Simulation summary

Task: estimate the r2SCAN+rVV10 result for a single Os adatom on bare AlN(10-10) (remark: this method missed its lab check on barriers; assumes that the spin changes freely along the path; functionals disagree on its spin).
Answer: lowest hopping diffusion barrier 0.260 eV and ΔE_hop, second easiest direction 1.294 eV

Task: estimate the RPBE//r2SCAN+rVV10 result for the etch step *AlCl + HF(g) → *AlCl-F + H (on 1 O) (HF splitting its H-F bond) on chlorinated α-Al2O3(0001), with 5.1 terminal Cl and 5.1 bridging OH per nm² (1.37 nm² cell) (remark: not checked against measurements; the saddle may be that of another motion).
Answer: activation energy from the adsorbed state 0.41 eV, transition-state energy minus the sum of the isolated reactant energies 0.40 eV and reverse activation energy 0.19 eV

Task: estimate the LAK on r2SCAN geometries result for an O atom (bonded to 3 Ga and 1 Zn; 2.63 Å from the defect) at interstitial H (charge +1; as a hydroxyl; nearest metals Ga at 2.3 Å, Zn at 2.3 Å, Ga at 2.6 Å, Ga at 2.7 Å and Ga at 2.8 Å) in amorphous gallium-zinc oxide (5:1 Ga:Zn) (remark: such values missed their lab check; a learned potential made the glass; includes a lasting rearrangement of the glass; the sign means little, as η is near 1).
Answer: C_Q (e²qQ/h) of ¹⁷O -3.10 MHz

Q: What does r2SCAN+rVV10 give for the band of the bend of SiH bonded to three Si (2 modes per cell) at the reacting site after the step Ge2H6(g) → Ge2H5* + H* (at neighbouring atoms of two dimers in one row (bare Si and bare Ge)) on adsorbate-free Si(001)-(2x1) (cell covering 2.4 square nanometres) (remark: not checked against measurements; the product may have lower forms)?
A: The IR intensity per cell with the field normal to the surface is 0.1 km/mol.

Task: estimate the optB88-vdW//rev-vdW-DF2 result for the reaction CO2* → CO* + O* on Si-terminated tetragonal MoSi2(112) precovered with 9.7 CO per nm² (1.24 nm² of surface per periodic cell) (remark: the same calculation in rev-vdW-DF2 missed its lab check on clean surfaces' barriers; the layer has a lower arrangement that the search missed; the surface itself rearranges; the layer rearranges into a higher form than its reference, and a lower one may exist; may include a further rebuilding of the surface; the top lies below the separated reactants or products).
Answer: ETS relative to the gas-phase reactant -0.17 eV and change in transition-state energy from the clean surface, with both energies relative to the gas 0.07 eV

Q: What does DFT-r2SCAN give for an O atom (bonded to 1 In, 1 Ga and 1 Zn at 1.86 to 2.15 Å) in In-Ga-Zn oxide (amorphous, 2:1:1 metal atomic ratio) (defect-free, melt-quenched sample 8) (remark: such values missed their lab check; a learned potential made the glass; the sign means little, as η is near 1)?
A: The C_Q (e²qQ/h) of ¹⁷O is 5.58 MHz and the asymmetry parameter η of the electric field gradient tensor is 0.91.

Task: estimate the PBEsol ΔSCF on r2SCAN+rVV10 geometries result for a surface Ru atom (bonded to 3 H and 9 Ru, and to N of the adsorbate; 0.1 Å above the adsorbate-free surface's top heavy atom) beside intact adsorbed MeNH2 on Ru(0001) with 1 ML of H in fcc sites (coverage = 0.99/nm2) (remark: its lab check passed, but had no case like this).
Answer: EB(Ru 3d5/2) (EF = 0, calibrated to one experimental line) 279.97 eV and XPS chemical shift of Ru 3d5/2 from the substrate component -0.02 eV

Q: What does r2SCAN with a full core hole give for an O atom (neighbours In at 2.11 Å (which has 5 O), In at 2.25 Å (6 O), In at 2.30 Å (5 O), In at 2.34 Å (6 O); 2.25 Å from the defect) at an O vacancy (charge +2; the missing O was bonded to 4 In; nearest metals In at 2.3 Å, In at 2.7 Å, In at 2.7 Å, In at 2.8 Å and In at 3.4 Å) in amorphous indium-zinc oxide (5:1 In:Zn) (broadening = 1 eV, energy calibrated to expt. ZnO peak) (remark: such values missed their lab check; a learned potential made the glass)?
A: The O K-edge absorption threshold (taken at a cross-section of 0.25 Mb) is 531.52 eV, the intensity-weighted mean energy of the O K-edge absorption (528–548 eV) is 537.60 eV, the oxygen K-edge absorption peak energy (1st of 2 peaks) is 533.0 eV and the O K-edge XAS peak position (peak 2 of 2) is 536.9 eV.